L12 PdCu₃
functional: PET-OMat-S (machine-learned potential)
frequency of the lowest Γ-point optical mode (negative values denote imaginary frequencies): 145.3 cm^-1

AgInAsI (R3m, rhombohedral), -4.5% biaxial strain in the (11-20) plane
functional: LDA
relative change in the (112̄0) interplanar spacing: 4.658 %